{"formula": "WSSe", "sg": "Cm", "case": "-1.6% biaxial strain in the (100) plane", "xc": "DFT (LDA)", "remark": "doubtful", "me* [m_e]": 0.44}
{"formula": "WSe2", "case": "sheet", "xc": "PBE0@PBE", "calculated minimum direct energy gap [eV]": 3.020}